Computed values

Formula & Symmetry & Case & Method & Mean density of states in a window of roughly ±0.4 eV centred on EF [states/eV per atom] \\
\hline
Bi2Te3-type In2Te3 & R-3m & Sn substituting for In, 1 in 14 & rVV10 & 0.402 \\